First-principles data

Q: What does r2SCAN give for Ag3AuSn in Cm (remark: doubtful)?
A: The formation energy referenced to the I4/m phases of Ag4Sn and Au4Sn is -38.60 meV atom⁻¹.